formula, system, theory, remark, result
gas-phase reaction Ru(C2H5)Cp(CO) + Si(OH)2(OSiH3)2 → RuH(OSi(OH)(OSiH3)2)(C2H5)Cp(CO), second reactant: a molecular model of a geminal silanol; surface modeled: silica, transition-state theory with Eckart tunneling on ωB97M-V//ωB97X-D3(BJ), not checked against measurements, decadic logarithm of the fraction of reactive collisions in the infinite-pressure limit at 100 °C -16.8; decadic logarithm of the fraction of reactive collisions in the infinite-pressure limit at 200 °C -14.9; decadic logarithm of the fraction of reactive collisions in the infinite-pressure limit at 300 °C -13.7; decadic logarithm of the fraction of reactive collisions in the infinite-pressure limit at 400 °C -12.8
(0001)-oriented 4H-SiC whose topmost Si atoms each carry one OH, "reaction O-H* + RuO4 → O-RuO3(OH)*, 0.98 nm² cell, gas at 10 Pa", transition-state theory on rev-vdW-DF2//r2SCAN+rVV10, this method missed its lab check on sticking probabilities; a higher saddle may lie on the way; on the hexagonally stacked one of this polytype's two terraces; the path was followed in a higher electronic state, log10(k_−1/s⁻¹) for the reverse step at 250 °C 11.5
amorphous In-Ga-Zn-O (In:Ga:Zn = 1:3:2), "Ga atom (bonded to 4 O at 1.81 to 1.94 Å), defect-free, quenched sample 3", r2SCAN with semicore states, such values missed their lab check; a learned potential made the glass, C_Q (e²qQ/h) of ⁷¹Ga -19.6 MHz
β-silicon nitride, "C on the Si site (C_Si), charge -3, spin 1/2, about C1 symmetry, nucleus: C with 2 N at 1.45 Å and 1 Si at 1.94 Å, part of the defect and with the most spin", DD-PBE0 on HSE06 geometries, this charge is never the stable one, isotropic ¹³C hyperfine coupling constant 200 MHz; b(¹³C) (where A∥ = a + 2b) 75.7 MHz; Voronoi spin population of the atom 0.694 electrons
magnesium–manganese neutral-atom pair in isolation, "lowest electronic state found, spin-unrestricted", scalar-relativistic r2SCAN, -, mean-square total spin ⟨S²⟩ at a distance of 2.8 Å 8.78; mean-square total spin ⟨S²⟩ at a distance of 3 Å 8.80
gaseous W(iPr)F5⁺, "doublet, in loosely held pieces, cation of: pentafluoro(isopropyl)tungsten", ωB97X-D3(BJ), DFT may falsely share the charge between the ion's pieces, zero-point vibrational energy 2.886 eV
wurtzite AlN with Lu on 33.3% of the cation sites, "(0001) film at 0% biaxial strain, one quasi-random Al32Lu16N48 cell", r2SCAN+rVV10, -, density 6.181 g/cm3; effective frequency of polar phonons polarised perpendicular to c 582 cm-1; effective frequency of polar phonons polarized along c 484 cm-1
amorphous gallium zinc oxide with an atomic Ga:Zn ratio of 5:1, "Ga atom (with a share of the trapped electrons; neighbours O at 1.84, 1.87 and 1.87 Å; nearest metal Ga at 2.44 Å; 1.49 Å from the defect) at an O vacancy (charge 0; the missing O was bonded to 3 Ga; nearest metals Ga at 1.5 Å, Ga at 1.6 Å, Ga at 2.2 Å, Ga at 3.4 Å and Ga at 3.7 Å)", HSE06 on r2SCAN geometries, such values missed their lab check; a learned potential made the glass, C_Q (e²qQ/h) of ⁷¹Ga 14.0 MHz; η (EFG) 0.58